DFT results

free-standing (-111) slab of monoclinic (P21/c) ZrO2 with 6 cation layers, with 2 H2O taken up on each face, doped with 1 Ge for Zr per 44 Å² cell, dopants in the outermost cation layer
functional: LDA on r²SCAN+rVV10 geometries
remark: not checked against measurements
reaction energy for Ge doping that consumes rutile GeO2 and yields monoclinic ZrO2: 0.420 eV per Ge

substitutional N on an O site near the amorphous Al2O3/amorphous InGa3Zn2O8 interface, distance to interface 1 = 1.1 Å, in a-InGa3Zn2O8, nearest neighbors 2 × Ga, 1 × In
functional: r²SCAN
remark: one site in one model; a metastable level in HSE06; the glass itself may hold the carrier; includes a wider rearrangement of the stack; not converged with the cell's size; the same calculation in HSE06 missed its lab check
ε(+2/+1) − E_VBM, a-InGa3Zn2O8: 1.49 eV
ε(+1/0) − E_VBM, a-InGa3Zn2O8: 1.30 eV